Calculated properties

[r²SCAN+rVV10] Ti3Sn2O10 in Cmm2, orthorhombic: ΔH_f = -2.78 eV/atom
[r²SCAN] Na2GeO3 in Cmc21: density = 3.36 g/cm^3, decomposition energy (negative if stable) = -60 meV per atom, atomization energy per atom = 4.37 eV/atom [experimental value: density 3.31 g/cm³ (orthorhombic)]
[GGA-PBEsol] Ho3N2Se in P63/mmc: Allen–Dynes logarithmic average frequency = 24.9 meV, product λ⟨ω²⟩ of EPC constant and mean square phonon frequency = 255 meV²
[r²SCAN+rVV10] ordered AlTe0.5Se0.5 in P-6m2, hexagonal: theoretical bandgap energy = 1.19 eV
[r²SCAN+rVV10] Ca3Ti2O7 in Cmc21, orthorhombic: volume per atom = 11.8 Å3/atom
[G0W0 from r²SCAN] Ba8Ta7O24 in P3m1, trigonal: quasiparticle band narrowing at the Fermi energy (G₀W₀ on top of r²SCAN) = -12 %, G0W0 occupied bandwidth (r2SCAN starting point) = 1.36 eV, quasiparticle renormalization factor Z at E_F from G₀W₀ on top of r²SCAN = 0.603
[vdW-DF-cx] Ca2Bi2Se5 in P-3m1, trigonal: magnetization M = 0.00 μB/atom
[r²SCAN] TaGa2 in Pnma: ΔH_f = -0.24 eV/atom
[r²SCAN] TeF6 in Pnma: clamped-ion permittivity ε_∞ computed with the r2SCAN functional = 2.03
[HSEsol] Zn3Al2Te6 in C2 (remark: without LO-TO splitting): highest optical phonon frequency at Γ = 346 cm^-1
[r²SCAN, with HSE06's ε∞] Mn3WO6 in R-3, rhombohedral: static relative permittivity = 36.0
[r²SCAN] Zr5CSb3(11-20) surface in P63/mcm, hexagonal: surface energy = 1.17 J/m²
[r²SCAN+U] NiC2O4 in P21/c: volume per atom = 9.8 Å3/atom
[r²SCAN] PbTaS2 in P-6m2, hexagonal: intermediate-to-maximum principal plasma frequency ratio = 1, solar-weighted absorptance of a planar surface = 54 %, light transmittance τ_v of a layer of thickness 200 nm under daylight illumination = 0.00 %, localised surface plasmon Q factor (−ε_1/ε_2) for 555 nm light = 0.00, reflectance at 555 nm = 42 %, reflectivity difference ΔR between polarisations at λ = 555 nm = 9 points
[r²SCAN+rVV10] CaPdIn4 in Cmcm, orthorhombic: rigidity modulus = 29 GPa, elastic modulus = 76 GPa
[AMSET without the carriers' screening of phonons (r²SCAN's bands fitted to HSE06's, with spin-orbit coupling)] Cu2CdSiS4 in Pmn21, temperature: 300, bands: hse06, carriers: holes, doping: 19: AMSET-calculated hole mobility μ_h at 300 K = 26 cm²/Vs, AMSET hole mobility along the second-best axis at 300 K = 14 cm²/Vs, polar optical phonon (POP) fraction of intrinsic hole scattering at 300 K = 94 %, Fröhlich scattering rate for holes in the pristine material at 300 K = 63.5 per ps, μ_p from AMSET at 300 K and 10¹⁹ holes/cm³ = 15 cm²/Vs, p-type conductivity at p = 10¹⁹ cm⁻³ and 300 K (AMSET) = 24 S/cm
[HSE] Na3HfNbSi3O12 in Cc, monoclinic: volume per atom = 13.1 Å3/atom
[r²SCAN] ordered Sr0.75Ca0.25Si2(10-11) surface in R32, rhombohedral: surface energy = 0.92 J/m²
[r²SCAN, from the optical spectrum] Y2SbSe in Pmmn, orthorhombic: free-carrier plasma energy = 4.28 eV
[vdW-DF-cx] Ca5Si7 in P-62m, hexagonal: volume per atom = 22.0 Å3/atom
[phonons alone in r²SCAN, at 300 K] Ba2Nb5O9 in P4/mmm, tetragonal, spin-orbit: if heavy: intrinsic (phonon-limited) resistivity ρ_e-ph at T = 300 K (r²SCAN plus SOC correction, if any) = 23.87 μΩ·cm, electronic mean free path ℓ at T = 300 K from r²SCAN, with any spin–orbit coupling correction included = 14.1 nm
[r²SCAN] zinc blende BN: orientationally averaged coefficient of linear thermal expansion α_L at 300 K from fully quasiharmonic r²SCAN calculations = 1.8 ppm/K, absolute ratio of negative- to positive-Grüneisen mode contributions to thermal expansion at 300 K, calculated with r²SCAN = 0.00 % [experimental value: linear thermal expansion coefficient 3.5 10⁻⁶/K (cubic (zincblende), 273 to 673 K, approximate)]
[r²SCAN] SrMn3Al9 in C2/m, monoclinic: volume per atom = 16.6 Å3/atom
[Boltzmann equation in r²SCAN] Sr3MoO6 in R-3, rhombohedral: proportion of κ_L due to wave-like phonon tunnelling at 300 K (Boltzmann equation, r2SCAN) = 7.14 %, ratio of largest to smallest principal lattice thermal conductivity at 300 K from the phonon Boltzmann equation at the r²SCAN level = 1.23, 300 K lattice thermal conductivity (LTC) in the lowest-κ direction from r2SCAN Boltzmann transport calculations = 4.60 W/(m K), r2SCAN average phonon linewidth-to-frequency ratio at 300 K = 2.5 %, directionally averaged lattice contribution to the thermal conductivity at 300 K (DFT, r2SCAN) = 5.29 W/(m K)